Q: What does a mean-field microkinetic model on optB88-vdW//rev-vdW-DF2 (worse than guessing on published processes) give for thermal ALD of CoSi2 on Si-terminated CoSi2(111) from Co(iPr-dad)2, then Si2Cl6, then H2 (doses: 10 Pa for 2 s then 100 Pa for 10 s then 100 Pa for 10 s, with 5 s purges, iPr-dad: 1,4-diisopropyl-1,4-diazabutadiene) (remark: this model missed its lab check; growth from the precursor alone may be false; the model has no sink for the precursor's carbon, so any that stays limits growth; some by-products' volatility is assumed; no growth of CoSi2, with solid Si3N4 favoured; that may be false, as this functional puts deposition too far uphill; not yet steady)?
A: The net growth per cycle of cobalt at a deposition temperature of 200 °C is 0.00 atoms/nm², the net growth per cycle of silicon at a deposition temperature of 200 °C is 0.011 atoms/nm², the net growth per cycle of cobalt at a deposition temperature of 300 °C is 0.015 atoms/nm² and the net growth per cycle of silicon at a deposition temperature of 300 °C is 0.046 atoms/nm².

Task: estimate the a mean-field microkinetic model on r2SCAN+rVV10//rev-vdW-DF2 (worse than guessing on published processes) result for three-step thermal ALD of CoSi on cobalt/silicon-terminated CoSi(100) with Co(acac)3, Si2Cl6 and H2 pulsed in that order (doses: 10 Pa for 2 s then 100 Pa for 10 s then 100 Pa for 10 s, with 5 s purges, acac: acetylacetonate) (remark: this model missed its lab check; the model has no sink for the precursor's carbon, so any that stays limits growth; some by-products' volatility is assumed; the slab's lower magnetic state isn't used; self-limited growth).
Answer: net growth per cycle of cobalt at a deposition temperature of 400 °C 0.71 atoms/nm² and net growth per cycle of silicon at a deposition temperature of 400 °C 0.72 atoms/nm²